formula & space group & theory & remark & E$_f$ [eV per atom] \\
\hline
W$_2$ZrTiN$_4$ & #156 & SCAN & doubtful: it includes the strain energy of another functional's geometry & -0.91 \\